DFT results

[r²SCAN+rVV10] rock-salt phase of Al0.75Sc0.25N containing 12.5 at.% Mg (cation basis) with a compensating N-site vacancy fraction of 4.17%, 0 GPa, Al30Sc12Mg6N46 quasirandom supercell, single configuration: mean Bader charge of Al = 2.52 e, mean Bader charge of Sc = 1.88 e, mean Bader charge of Mg = 1.70 e, mean Bader charge of N = -2.35 e